Simulation summary

[r2SCAN+U] Cu2Zn2MnSnO6 in Pm: ΔE_f = -1.54 eV atom⁻¹
[r²SCAN] MnTaO4 in I4_1md: volume = 11.1 Å^3/atom
[the RPA on formation and cohesion (on r2SCAN's orbitals)] Rh(NO2)3 in R-3: RPA formation energy = -0.22 eV atom⁻¹, E_coh (RPA) = 3.69 eV atom⁻¹
[r²SCAN] Li3FeN2 in Cmce: net spin moment = 0.00 μB per atom
[r²SCAN] MnTiN2 in Pna2_1: volume = 12.2 Å^3/atom
[r²SCAN] Bi2MnO4 in P2_1/c: shear modulus G = 18 GPa, Young modulus = 47 GPa
[DD-r2SCANH with spin-orbit coupling] Ca2SnS4 in P2_1/m: offset of the lowest direct gap above the band gap computed with DD-r²SCANH = 0.34 eV
[HSE] zinc blende LiBr: computed minimum direct band gap = 6.23 eV [experiment: LiBr (rock salt, Fm-3m): band gap = 7.6 eV (mostly low-temperature values)]